[r²SCAN+rVV10] CsAs₃O₆ (P3̄m1): V/N = 18.3 Å3/atom
[r²SCAN+rVV10] K2CoAs2 (Cmcm): V/N = 25.1 Å3/atom
[DFT (PBE)] ruthenium vanadium germanide Ru₂VGe (Fm3̄m): ρ_calc = 9.89 g cm⁻³, E_hull (compound itself excluded from the hull) = -77 meV per atom, cohesion energy = 6.00 eV per atom, electronic density of states at the Fermi level N(E_F) = 0.71 per eV per atom
[r²SCAN+rVV10] BaLi₂SiS₄ (I4̄2m): V/N = 21.7 Å3/atom
[r2SCAN meta-GGA] potassium cyanide (KCN) (R3m): V/N = 23.2 Å3/atom
[r2SCAN meta-GGA] Pd₃Gd₃Sb₂As (P3m1): enthalpy of formation = -1.18 eV per atom
[r2SCAN meta-GGA] tungsten trioxide (WO₃) (P6): computed electronic band gap = 2.20 eV; vs lab value: WO3 (phase not stated): band gap 2.8 eV (orthorhombic)
[HSE06 hybrid DFT] LiCaI3 (R3c): computed electronic band gap = 5.02 eV
[r2SCAN meta-GGA] Lu-Co-Cu compound Lu₂Co₁₅Cu₂ (R3̄m): total magnetic moment per atom = 1.33 μ_B/atom
[r2SCAN meta-GGA] Cu₄RbSeS₃ (P6̄m2): enthalpy of formation = -0.42 eV per atom
[DFT (PBE)] Rb2HfSb2 (Ibam): computed direct band gap = 0.36 eV
[PBEsol+DMFT at 600 K, paramagnetic] calcium iron oxide Ca₂Fe₃O₇ (P1̄), double counting: following, kelvin: 600: computed energy gap of the paramagnetic state from dynamical mean-field theory = 1.0 eV, largest persistent on-site moment along one axis in the paramagnetic DMFT solution = 4.7 μB, max. local √⟨m_z²⟩ (DMFT) = 4.72 μB
[r²SCAN+rVV10] Na₂SiB₂O₆ (R3̄m): V/N = 9.2 Å3/atom
[DD-r²SCANH with spin-orbit coupling] AlLaSiO₅ (P3₁): computed electronic band gap = 8.28 eV
[r2SCAN meta-GGA] TbAu2Pb5 (Amm2): enthalpy of formation = -0.26 eV per atom
[r²SCAN+rVV10] cesium sodium telluride CsNaTe₃ (Cmc2₁), ISPIN = 1: shear modulus G = 4 GPa, Young modulus = 11 GPa
[r2SCAN meta-GGA] Eu-Pt-In compound EuPtIn (Pnma): total magnetic moment per atom = 2.32 μ_B/atom
[DD-r²SCANH with spin-orbit coupling] HgS₂O₇ (P2₁/c): computed electronic band gap = 6.71 eV
[r2SCAN meta-GGA] potassium rhodium zinc phosphide KRh₅ZnP₂ (P4/mmm): ρ_calc = 7.40 g cm⁻³, cohesion energy = 4.49 eV per atom, electronic density of states at the Fermi level N(E_F) = 0.905 per eV per atom
[r2SCAN meta-GGA] potassium lead oxide K₄Pb₃O₈ (R3̄m): ρ_calc = 6.17 g cm⁻³, cohesion energy = 3.55 eV per atom
[DFT (PBE)] Fe2Ga (P63/mmc): V/N = 12.5 Å3/atom
[HSE06 hybrid DFT] Hg3As2O6 (P-31m): computed electronic band gap = 2.02 eV
[r2SCAN meta-GGA] alpha-yttrium fluorosulfide (P4/nmm): ρ_calc = 4.78 g cm⁻³, E_hull (compound itself excluded from the hull) = -17 meV per atom, cohesion energy = 6.00 eV per atom; vs lab value: density 4.79 g/cm³ (tetragonal PbFCl type, X-ray density)
[r2SCAN meta-GGA] Ag2FeTeO6 (P1): max. atomic moment = 3.19 μB, min(E_non-FM) − E_FM = -12.9 meV per magnetic atom